First-principles data

According to r²SCAN+U and HSE06, Ag2FeGaO4 in P-3m1 has a maximum polar LO phonon wavenumber of 682 cm^-1. According to r²SCAN, Ba2Hf7O16 in R-3 has a maximum polar LO phonon wavenumber of 709 cm^-1.